First-principles data

La₂CuGaAl₆ in P4mm
functional: r²SCAN
nearest neighbours (Cu–Al): 2.43 Å
nearest neighbours (Ga–Al): 2.51 Å
nearest neighbours (La–Al): 3.23 Å

Am2O2I in C2/m
functional: r²SCAN
net spin moment (with spin-orbit coupling): 12.70 μB per formula unit

Ca₂Ni₃RuSi₄ in P-4m2
functional: r²SCAN
remark: metallic, and in good metals electrons carry most of the heat
bulk over shear modulus: 1.87
longitudinal sound speed: 6.51 km/s
transverse sound speed: 3.64 km/s
mean sound speed: 4.05 km/s
Debye temperature: 486 K
minimum lattice thermal conductivity: 1.2 W/(m K)

RbLiSi2O5 in P21
functional: r²SCAN
hole mass (along b): 16 m_e
hole mass (at 12° from [101]): 19 m_e
hole mass (at 22° from a): 43 m_e